Simulation summary

La2VRh3As4 (space group P-4m2) by r2SCAN -> volume 18.9 Å3/atom
HoHP4O12 (space group P2_1/c) by r2SCAN -> mh at 5° to [001] 31 m0, effective hole mass parallel to b 49 m0
Ti2Ni3Sn2 (space group R3m) by r2SCAN -> volume 15.4 Å3/atom
Ca2CuO2Cl (space group R-3m) by r2SCAN -> energy above the convex hull 2 meV/atom, crystal binding energy relative to isolated atoms 4.94 eV/atom, D_calc 3.24 g/cm³
PdSn4P2 (space group P2/m) by r2SCAN+rVV10 -> ratio of absorption cross-section to particle volume for a small sphere suspended in water at wavelengths of 400 to 700 nm 12 μm²/μm³, ratio of absorption cross-section to particle volume for a small sphere suspended in water at wavelengths of 700 to 1350 nm 5.7 μm²/μm³
Ag2MgBr4 (space group I-42m) by r2SCAN+rVV10 shifted to the HSE06 gap -> long-wavelength index of refraction 1.85, ε_inf 3.44, RI at 589 nm 1.90, optical birefringence (λ → ∞) 0.014, Δn(589 nm) 0.014, Abbe number (νd) 25
Rb2NaRhF6 (space group Fm-3m) by r2SCAN -> rubidium 4p occupation number per atom 6.0, normalized first moment of the occupied Rb 4p projected density of states about the VBM -9.24 eV, rhodium 4d occupation number per atom 7.1, normalized first moment of the occupied Rh 4d projected density of states about the VBM -1.82 eV, fluorine 2p occupation number per atom 5.7, normalized first moment of the occupied F 2p projected density of states about the VBM -3.97 eV
Mn2PaO6 (space group I4/mmm) by r2SCAN+U -> unscreened Drude ħω_p 3.26 eV, lowest of the three principal unscreened plasma energies 0.19 eV, position of the lowest plasmon resonance 1.43 eV, onset of interband transitions 0.56 eV, extent of the optically clear region above the plasmon energy 0.14 eV, αs (opaque sample) 66 %
Sc3TaRu4 (space group I4/mmm) by r2SCAN -> Sc–Ru nearest-neighbor distance 2.72 angstrom, Ta–Ru nearest-neighbor distance 2.72 angstrom
NiPdSi (space group P-62m) by r2SCAN -> ε2 at 0.5 eV excluding the intraband (Drude) term 29, ε2 at 0.75 eV excluding the intraband (Drude) term 29, ε2 at 1 eV excluding the intraband (Drude) term 24, ε2 at 1.25 eV excluding the intraband (Drude) term 30, ε2 at 1.5 eV excluding the intraband (Drude) term 34, ε2 at 2 eV excluding the intraband (Drude) term 16
K2Tl2PtO6 (space group C2/m) by r2SCAN -> elastic constant C11 170 GPa, elastic constant C12 69.8 GPa, elastic constant C13 34.2 GPa, elastic constant C22 172 GPa, elastic constant C23 28.0 GPa, elastic constant C33 89.9 GPa
Ba2Rh5Sn4 (space group Fmmm) by r2SCAN -> ε2 at 3 eV excluding the intraband (Drude) term 8.4, ε2 at 5 eV excluding the intraband (Drude) term 6.1
LiBe4P3 (space group R-3m) by r2SCAN shifted to the HSE06 gap -> long-wavelength index of refraction 2.93, ε_inf 8.61, RI at 589 nm 3.20, optical birefringence (λ → ∞) 0.090, Δn(589 nm) 0.107, direct absorption edge (α = 1 μm⁻¹) 2.75 eV
C5H6N2 (space group P2_12_12_1) by r2SCAN+rVV10 -> pressure coefficient of the band gap dE_g/dP -97.0 meV/GPa, calculated volume deformation potential of the band gap aV 1.22 eV, calculated direct band gap deformation potential ∂Eg,dir/∂ln V 1.20 eV, bulk modulus 12.6 GPa
C14H10F2N2 (space group P2_1/c) by r2SCAN+rVV10 -> compression modulus 13 GPa
Rb2LiVCl6 (space group C2/m) by HSE06 -> highest V on-site moment magnitude within atom-centered spheres 1.74 μ_B